Calculated properties

HoP$_5$ (holmium pentaphosphide) [P2$_1$/m, #11] | hybrid DFT (HSE06) | intrinsic carrier conc. (T = 300 K) 3.4e+13 cm⁻³ | intrinsic carrier conc. (T = 600 K) 6.5e+16 cm⁻³ | intrinsic carrier conc. (T = 900 K) 1.2e+18 cm⁻³
PrP [Fm-3m] | r2SCAN+SOC (remark: The undoped crystal's own electrons and holes change the coefficient by 10 μV/K or more up to 10²⁰ per cm³ at 300 K, up to 10²¹ at 600 K and up to 10²¹ at 900 K, and the second set's often at heavier doping and lower temperature too. Those values, of which some even have their sign reversed, hang on the overlap, and on giving electrons and holes the same relaxation time. r2SCAN can close a real gap. In the DFT code and without spin-orbit coupling, HSE06 gives these bands no gap) | intrinsic carrier conc. (T = 300 K) 2e+20 cm⁻³ | intrinsic carrier conc. (T = 600 K) 2.2e+20 cm⁻³ | intrinsic carrier conc. (T = 900 K) 2.6e+20 cm⁻³
Pb2AuI7 [P-1] | r2SCAN+SOC (remark: The undoped crystal's own electrons and holes change the coefficient by 10 μV/K or more up to 10¹⁸ per cm³ at 600 K and up to 10¹⁹ at 900 K, and the second set's often at heavier doping and lower temperature too. Those values, of which some even have their sign reversed, hang on the gap, and on giving electrons and holes the same relaxation time. r2SCAN usually makes a gap too narrow. HSE06 gives these bands a gap of 1.29 eV) | intrinsic carrier conc. (T = 600 K) 8.8e+16 cm⁻³ | intrinsic carrier conc. (T = 900 K) 2.8e+18 cm⁻³
BiTeSe [C2/m, #12] | HSE06+SOC | intrinsic carrier conc. (T = 300 K) 9.9e+15 cm⁻³ | intrinsic carrier conc. (T = 600 K) 1.2e+18 cm⁻³ | intrinsic carrier conc. (T = 900 K) 9.4e+18 cm⁻³